First-principles data

* 4H-SiC, complex formed by a Si antisite on the C site and O incorporated on the C sublattice, 4H polytype, charge +1, spin 1/2, on the hexagonal site of C and the quasi-cubic site of C, about Cs symmetry, nucleus: O with 3 Si at 1.78 to 1.81 Å, part of the defect, 2.7 Å from the atom with the most spin: hybrid DFT (HSE06) (remark: this charge is never the stable one) net p spin on the atom (in its PAW sphere) 0.039 electrons
* cubic Y2O3, complex formed by an O monovacancy and Al incorporated on the Y sublattice, charge -1, spin 1/2, on the Y site with 6 O at a mean 2.28 Å, about C1 symmetry, nucleus: Y with 5 O at 2.15 to 2.37 Å, 3.62 Å from the atom with the most spin: r2SCAN on HSE06 geometries (remark: hardly checked against measurements for such a metal; the orbital term is left out, and may be large; the isotropic part lacks core polarization) isotropic ⁸⁹Y hyperfine coupling a -25.4 MHz, axial ⁸⁹Y hyperfine coupling b (A∥ = a + 2b) -3.30 MHz
* ferroelectric o-phase (Pca21) Hf0.5Zr0.5O2 (001) layer between two grounded Mo (110) contacts, 8 cation planes thick, ordered alloy, bcc Mo strained to fit the film, abrupt single-domain model, polarization counted from cubic fluorite, with V in place of all the outermost cations and 1/2 O added for each outermost cation at its top interface, polarized away from the top interface, planes counted from the interface that the polarization points away from: r2SCAN+rVV10 (remark: not checked against measurements) mean cation Bader charge in cation plane 7 2.66 e, mean cation Bader charge in cation plane 8 2.29 e
* P_In near the interface of Al2O3 on InP(001) with In termination, 0.9 Å into the InP from interface 1, the upper cation-terminated (001) face of InP against Al2O3, at a site bonded to 2 O + 2 P, Fermi level at the VBM of InP, against black P and tetragonal In: DFT (r2SCAN) (remark: one site in one model; includes a wider rearrangement of the stack; not checked against measurements) formation energy (charge 0) 0.82 eV, formation energy (charge -2) 3.85 eV
* a-SiO2 slab with a surface OH concentration of 4.1 per nm², reaction O-H* + SiMe(NMe2)3 → O-SiMe(NMe2)2* + HNMe2 (first ligand exchange), 1.45 nm² surface cell: RPBE//r2SCAN+rVV10 (remark: r2SCAN+rVV10 missed its lab check on barriers; one patch of a glass that a learned potential made) activation barrier (from the adsorbed state) 1.05 eV, transition-state energy (relative to the separated reactants) 1.16 eV, reverse barrier (from the adsorbed products) 1.82 eV, overall barrier (largest rise from any state to a later one, desorption included) 1.16 eV
* amorphous In-Ga-Zn oxide (In:Ga:Zn = 3:1:2), O vacancy holding two H (charge +2): DFT (r2SCAN) (remark: not checked against measurements; a learned potential made the glass; with the core hole its sign may differ; some sites include a lasting rearrangement of the glass) scatter (1σ) of the initial-state O 1s binding-energy shift (among 7 sites, each averaged over the O other than a hydroxyl's within 4 Å of the defect, relative to the same atoms without it) 0.08 eV
* hydroxylated anatase TiO2(001), with 4.7 terminal OH per nm², reaction OH* + NH3 → NH2* + H2O (surface group's replacement), 1.28 nm² cell: r2SCAN+rVV10 H-O distance at the transition state (a bond that the reaction forms) 1.01 Å, Ti-N distance at the transition state (a bond that the reaction forms) 1.94 Å, N-H distance at the transition state (a bond that the reaction breaks) 1.72 Å, Ti-O distance at the transition state (a bond that the reaction breaks) 2.47 Å, lower bound on the transition state's imaginary frequency 129 cm-1
* GaN(10-10), with one F on each top Ga and one H on each top N, etch step *Ga + *NH + HCl(g) + H2O(g) → *Ga-Cl + *NH-H + H2O(g) (HCl splitting its H-Cl bond over Ga and NH, with H2O as the proton's relay), 0.99 nm² cell: transition-state theory on rev-vdW-DF2//r2SCAN+rVV10 (remark: not checked against measurements; a barrierless path may exist; the products lie above the transition state) log10 of the rate constant of crossing the barrier in s⁻¹ (from the adsorbed state, 25 °C) -19.0, log10 of the rate constant of crossing the barrier in s⁻¹ (from the adsorbed state, 250 °C) -6.6, log10 of the rate constant of crossing the barrier in s⁻¹ (from the adsorbed state, 600 °C) 0.0
* a free-standing (101) film of 8 cation layers cut from non-polar orthorhombic (Pbcn) Hf0.5Zr0.5O2, indexed on a 4.9 × 5.7 × 5.2 Å cell, Hf and Zr in alternate planes, with 2 H2O taken up on each face per 41 Å² cell: r2SCAN+rVV10 (remark: not checked against measurements) energy of the crystal that it was cut from relative to the bulk monoclinic (P21/c) phase 131.9 meV per cation
* the transition state of the gas-phase addition MoO2Cl2 + HF → MoO(OH)Cl2F, singlet path: ωB97X-D3(BJ) H-F distance (breaking bond) 1.29 Å, H-F Mayer bond order (breaking bond) 0.33, Mo-F distance (forming bond) 2.19 Å, Mo-F Mayer bond order (forming bond) 0.43, H-O distance (forming bond) 1.13 Å, H-O Mayer bond order (forming bond) 0.59
* a-GaZnO (Ga:Zn = 1:5), O atom (of a hydroxyl; neighbours Zn at 2.01 Å (which has 4 O), Zn at 2.09 Å (4 O), Zn at 2.18 Å (4 O); H at 0.969 Å; 0.97 Å from the defect) at interstitial H (charge +1; as a hydroxyl; nearest metals Zn at 2.6 Å, Zn at 2.7 Å, Zn at 2.8 Å, Zn at 3.0 Å and Zn at 3.0 Å), broadened by 1 eV, energy scale aligned to the experimental peak of ZnO: r2SCAN with half a core hole (remark: such values missed their lab check; a learned potential made the glass; includes a lasting rearrangement of the glass) onset of the O K-edge absorption (where the cross-section reaches 0.25 Mb) 533.92 eV, centroid of the O K-edge absorption (over 528 to 548 eV) 539.85 eV, peak energy of the O K-edge absorption (1st of 2 peaks) 538.4 eV, peak energy of the O K-edge absorption (2nd of 2 peaks) 544.5 eV
* zinc-blende InP [F-43m], N on P's site next to a vacancy of P, charge 0, spin 1/2, about C1 symmetry: hybrid DFT (HSE06) (remark: this charge is never the stable one) net spin on all the In atoms 0.59 electrons, net spin on all the N atoms 0.09 electrons, net spin on all the P atoms 0.31 electrons
* a-InZnO (In:Zn = 1:1), O atom (bonded to 3 In; 3.17 Å from the defect) at an O vacancy (charge 0; the missing O was bonded to 1 In and 2 Zn; nearest metals In at 1.2 Å, Zn at 1.8 Å, Zn at 1.8 Å, In at 3.4 Å and Zn at 3.5 Å): DFT (r2SCAN) (remark: such values missed their lab check; a learned potential made the glass) quadrupole coupling C_Q of ¹⁷O 5.40 MHz, field-gradient asymmetry η 0.37
* A-La2O3, complex formed by a La monovacancy and Hf incorporated on the La sublattice, charge -1, spin 1/2, about C1 symmetry, nucleus: Hf with 6 O at 2.07 to 2.15 Å, part of the defect, 3.37 Å from the atom with the most spin: hybrid DFT (HSE06) (remark: this charge is never the stable one; not fully relaxed; the isotropic part lacks core polarization) isotropic ¹⁷⁷Hf hyperfine coupling a -13.1 MHz, axial ¹⁷⁷Hf hyperfine coupling b (A∥ = a + 2b) 0.82 MHz
* a-GaZnO (Ga:Zn = 5:1), Ga atom (bonded to 5 O; 3.84 Å from the defect) at an O vacancy holding one H (charge +1; as H on metal; the missing O was bonded to 3 Ga; nearest metals Ga at 1.7 Å, Ga at 1.8 Å, Ga at 2.6 Å, Ga at 3.3 Å and Ga at 3.4 Å): HSE06 on r2SCAN geometries (remark: such values missed their lab check; a learned potential made the glass; includes a lasting rearrangement of the glass) quadrupole coupling C_Q of ⁷¹Ga 6.6 MHz
* non-crystalline In–Ga–Zn oxide with [In]:[Ga]:[Zn] = 2:1:1, Ga atom (bonded to 4 O; 3.57 Å from the defect) at an O vacancy with one H 2.9 Å away (charge -1; as H on metal; the missing O was bonded to 2 In, 1 Ga and 1 Zn; the metals nearest to the vacant site are Ga at 1.6 Å, In at 1.9 Å, Zn at 2.3 Å, In at 2.3 Å and Zn at 3.0 Å): DFT (r2SCAN) (remark: not checked against measurements; a learned potential made the glass; it may ionize in a larger cell; metals trap two of the electrons, and in HSE06 such forms are almost never as stable as charge +1; without the cell's charged background, about 0.2 eV higher per unit of positive charge; with the core hole its sign may differ) initial-state Ga 1s binding-energy shift (relative to its element's mean in the defect-free film) 0.05 eV, initial-state Ga 1s binding-energy shift (relative to the same atom without the defect) -0.16 eV
* elementary step cyclo[CCH(O)CH2CH2CHCHCH2CH2]* → cyclo[CCH(O)CH2CH2CCHCH2CH2]* + H* on the Ir(100) surface: harmonic transition-state theory on rev-vdW-DF2 (remark: this method missed its lab check on barriers) log10 of the forward rate constant in s⁻¹ (200 °C) 12.9, log10 of the forward rate constant in s⁻¹ (300 °C) 13.0, log10 of the forward rate constant in s⁻¹ (400 °C) 13.0, log10 of the backward rate constant in s⁻¹ (300 °C, per site at unit coverages) 6.9
* SrO [Fm-3m], (111) cleavage, complementary Sr- and O-terminated surfaces, initial interplanar distance 1.49 Å at the cleavage plane: DFT (r2SCAN) (remark: may depend on the slab's thickness) rigid separation energy (rigidly separated, far apart) 7.901 J/m²
* dissociation of adsorbed HCOOH to adsorbed HCO and OH on the Ru(0001) surface with CO preadsorbed at a coverage of 5.9 nm⁻², 1.02 nm² surface supercell: r2SCAN+rVV10//rev-vdW-DF2 (remark: the same calculation in rev-vdW-DF2 missed its lab check on clean surfaces' barriers; any barrier to entering the layer is left out) energy of the transition state relative to the gas-phase reactant -0.73 eV
* gaseous TiH2F, name: fluorodihydridotitanium: G0W0@ωB97X-D3(BJ)//ωB97X-D3(BJ) (remark: not checked against measurements; an electronic state is unsure) binding energy of occupied level 1 (counted from the highest, with levels of like energy grouped) 9.3 eV, binding energy of occupied level 2 (counted from the highest, with levels of like energy grouped) 10.9 eV, binding energy of occupied level 3 (counted from the highest, with levels of like energy grouped) 10.9 eV, binding energy of occupied level 4 (counted from the highest, with levels of like energy grouped) 11.6 eV, binding energy of occupied level 5 (counted from the highest, with levels of like energy grouped) 11.8 eV, binding energy of occupied level 6 (counted from the highest, with levels of like energy grouped) 15.3 eV
* the aqueous cleavage of the Hf-O bond of Hf(OH)3-OTi(OH)3 (a cluster model of doped or mixed HfO2) by HF2⁻, 3 further explicit waters, etchant at 1 mol/L, a path on which the metal first binds the new group: ωB97M-V/SMD//B3LYP-D4 (remark: this method missed its lab check; includes the metal's uptake of water; the metal may hold too few waters; forms with a further bridge, which can be much lower, were left out) electronic energy of the reactant complex relative to the separated reactants -155.0 kJ/mol, electronic energy of the second transition state relative to the separated reactants (Hf-F forms) -164.2 kJ/mol, electronic energy of the third transition state relative to the separated reactants (2 H transfers) -166.5 kJ/mol
* non-crystalline In–Ga–Zn oxide with [In]:[Ga]:[Zn] = 1:2:1, O atom (bonded to 1 In, 1 Ga and 1 Zn at 1.82 to 2.14 Å), defect-free quenched configuration #5: HSE06 on r2SCAN geometries (remark: such values missed their lab check; a learned potential made the glass) quadrupole coupling C_Q of ¹⁷O 4.96 MHz
* w-AlN, complex formed by a N monovacancy and Ga incorporated on the Al sublattice, charge +2, spin 1/2, about Cs symmetry, nucleus: Al with 3 N at 1.82 Å, 3.63 Å from the atom with the most spin: DD-PBE0 on HSE06 geometries (remark: the isotropic part lacks core polarization) isotropic ²⁷Al hyperfine coupling a -7.36 MHz, axial ²⁷Al hyperfine coupling b (A∥ = a + 2b) 2.17 MHz
* non-crystalline In–Ga–Zn oxide with [In]:[Ga]:[Zn] = 2:3:1, 17 non-hydroxyl O atoms (those within 4 Å of the defect) at an O vacancy holding two H (charge +2; as one H on metal and a hydroxyl; the missing O was bonded to 1 In and 2 Ga; nearest metals Ga at 1.9 Å, In at 2.1 Å, Ga at 2.5 Å, In at 3.1 Å and Ga at 3.5 Å): DFT (r2SCAN) (remark: not checked against measurements; a learned potential made the glass; without the cell's charged background, about 0.2 eV higher per unit of positive charge) mean initial-state O 1s binding-energy shift (relative to the same atoms without the defect) 0.28 eV
* polar orthorhombic (Pca21) Hf0.5Zr0.5O2 with Ca on 6.25% of the cation sites and Ta on 12.5% of the cation sites, stress-free, one quasi-random Hf13Zr13Ta4Ca2O64 cell: HSE06 on r2SCAN+rVV10 geometries (remark: not checked against measurements) calculated band gap (counting any defect levels) 5.06 eV
* CaF2 surface with (111) orientation, ligand transfer F* + Hacac → acac* + HF, which hands acac to a top Ca atom (originally bonded to 7 F), surface unit cell of 1.52 nm²: ωB97M-V//r2SCAN+rVV10 (remark: not checked against measurements) adsorption energy before reaction (negative if bound) -0.90 eV, reaction energy (from the separated reactants to the separated products) 0.46 eV, reaction energy (from the separated reactants to the adsorbed products, before desorption) -0.18 eV, desorption energy of the gaseous product 0.64 eV
* TS of the protolysis Al(CH3)3(g) + PH3(g) → Al(CH3)2(PH2)(g) + CH4(g), singlet reaction channel: ωB97X-D3(BJ) H-C distance (forming bond) 1.53 Å, H-C Mayer bond order (forming bond) 0.29
* gas-phase reaction between SiCl(CH3)3 and CH3 yielding Si(CH3)3 and CH3Cl by abstraction: transition-state theory with Eckart tunneling on ωB97M-V//ωB97X-D3(BJ) log10 of the rate constant in cm³ molecule⁻¹ s⁻¹ (100 °C, high-pressure limit) -36.1, log10 of the rate constant in cm³ molecule⁻¹ s⁻¹ (200 °C, high-pressure limit) -31.1, log10 of the rate constant in cm³ molecule⁻¹ s⁻¹ (300 °C, high-pressure limit) -27.9, log10 of the rate constant in cm³ molecule⁻¹ s⁻¹ (400 °C, high-pressure limit) -25.6
* α-Al2O3 [R-3c], C on Al's site next to a vacancy of O, net spin 0 μB at charge +3 and 1 μB at charge +2, in a metastable form at charge +2: HISS (remark: it has rearranged away from the named sites; one charge is never the lowest (negative U); an unsure charge correction; from an extrapolated curve; such barriers missed their lab check, and real ones can be far lower) classical capture barrier from the configuration-coordinate curves (electron capture at charge +3) 1.28 eV
* clean TiN(100) surface, ordered monolayer of the thiol C12H23F3S (R-SH → RS* + ½ H2, R = 12,12,12-trifluorododecyl), packing density 3.74 molecules/nm², 1 per supercell: optB88-vdW on rev-vdW-DF2 geometries (remark: not checked against measurements; noisy by about 0.05 eV) work function of the uncoated surface 3.20 eV
* cyclo[C(CH)CHCHCHCH](ads) + O(ads) → cyclo[C(C)CHCHCHCH](ads) + OH(ads) on Rh(100): RPBE//rev-vdW-DF2 activation barrier from the separately adsorbed reactants 1.06 eV
* monoclinic ZrO2 [P21/c], La on Zr's site, net spin 2 μB at charge +1 and 1 μB at charge 0: HISS (remark: the same atoms are lower as another defect; the host itself traps this carrier about as well; this method missed its lab check) transition level above valence band (+1/0) 0.79 eV, transition level below conduction band (+1/0) 5.35 eV